compound & space group & theory & result \\
\hline
cubic potassium manganese neptunium oxide K4MnNp3O12 & Im-3m & r2SCAN+U & mean Bader charge (K) 0.86 e; mean Bader charge (Mn) 1.61 e; mean Bader charge (Np) 2.82 e; mean Bader charge (O) -1.12 e \\
monoclinic hafnium titanium antimonide Hf2Ti3Sb2 & C2/m & DFT-r2SCAN & mean Bader charge (Hf) 0.65 e; mean Bader charge (Ti) 0.71 e; mean Bader charge (Sb) -1.71 e \\